{"compound": "cubic silver (Ag)", "space_group": "No. 225", "system": "substitutional Rh on the Ag site at the 1/2⟨110⟩ edge dislocation, Burgers vector 1/2⟨110⟩, line along ⟨112⟩, glide plane (111), one defect per 9.9 Å of line", "method": "RPBE on PBEsol geometries", "remark": "the same calculation in r2SCAN missed its lab check", "dislocation binding energy Eb (Eb > 0 means attraction) [eV]": 0.03}
{"compound": "hexagonal molybdenum monocarbide (MoC)", "space_group": "No. 187", "system": "Cd solute, rich limits set by the pure elements or spontaneous vacancies, ignoring other compounds", "method": "r2SCAN", "remark": "this method missed its lab check", "activation energy for Mo-vacancy-mediated diffusion at equilibrium under Mo-rich conditions, referenced to the most stable site [eV]": 8.74, "equilibrium activation energy Q for diffusion via Mo vacancies in the C-rich limit, measured from its lowest-energy site [eV]": 8.31}
{"compound": "bare Pt(111)", "system": "surface Pt atom (bonded to 9 Pt, and to N of the adsorbate; 0.2 Å above the adsorbate-free surface's top heavy atom) beside intact adsorbed pyridine, coverage 0.94 per nm²", "method": "PBEsol ΔSCF on r²SCAN+rVV10 geometries", "remark": "its lab check passed, but had no case like this", "Pt 4f7/2 core-level binding energy relative to EF (calibrated against one experimental peak) [eV]": 71.14, "Pt 4f7/2 binding energy shift relative to the substrate peak [eV]": 0.08}
{"compound": "Ga2O3 (amorphous)", "system": "one Ne atom, at one cell's lowest site, centred 2.24 Å from the nearest atom of the undisturbed glass, closest contact Ne to O 2.43 Å", "method": "PBE0-D3(BJ) on r²SCAN+rVV10 geometries", "remark": "not checked against measurements; a learned potential made the glass", "dissolution energy (referenced to the free gas, negative if favorable) [eV]": 0.43}
{"compound": "monolayer H-MoTe2 on a monolayer of polar CuBiP2S6", "system": "√3×√3 on 1×1 cells, rotated by 30°, the polar layer strained to fit, the polar layer's dipole away from H-MoTe2, which lies on its side without the Cu", "method": "rev-vdW-DF2", "remark": "not checked against measurements; sensitive to the choice of valence shells", "interlayer binding energy [meV/Å^2]": 19.78, "distance from the top atomic plane of the lower layer to the bottom atomic plane of the upper layer [Å]": 3.310}
{"compound": "Si(100)-(2×1), with one H on each dimer atom", "system": "reaction Si-H* + SiH2Me2 → Si-SiHMe2* + H2 (ligand exchange on a hydrogen-ended surface), 1.18 nm² cell", "method": "r²SCAN+rVV10", "remark": "its k-points omit Γ, so the gap may be too wide", "highest occupied orbital energy E_HOMO of the unreacted slab (vacuum level at zero) [eV]": -5.25, "lowest unoccupied orbital energy of the unreacted slab on the vacuum scale [eV]": -3.56, "post-reaction HOMO level of the slab relative to E_vac (any gaseous by-product removed) [eV]": -4.96}
{"compound": "hydroxylated wurtzite ZnO(10-10) with 3.0 terminal OH, 3.0 bridging OH and 3.0 H2O per nm²", "system": "N atom (in C8H24N4Ta; bonded to 2 C and Ta; one of 4 alike) of the adsorbed product of the step O-H* + Ta(NMe2)5 → O-Ta(NMe2)4* + HNMe2, coverage 0.75 per nm²", "method": "r²SCAN ΔSCF on r²SCAN+rVV10 geometries", "remark": "not checked against measurements; the product may have lower forms", "N 1s BE shift, ref. N bonded to 2 C and Ta in gaseous Ta(NMe2)5, averaged over 5 such atoms [eV]": -0.69, "ΔBE_initial(N 1s) vs. N bonded to 2 C and Ta in gas-phase Ta(NMe2)5, 5-atom mean [eV]": 0.07, "relaxation contribution to the N 1s BE shift relative to N bonded to 2 C and Ta in the free Ta(NMe2)5 molecule, a mean over 5 such atoms [eV]": -0.76}
{"compound": "initially bare InP(110), after adsorbing 2.7 I per nm²", "system": "1.47 nm² cell", "method": "r²SCAN+rVV10", "remark": "a rebuilt layer, which a real surface needn't reach", "mean QTAIM (Bader) atomic charge of added I bonded to 2 In [e]": -0.43, "mean I-In bond length for added I bonded to 2 In [Å]": 2.887}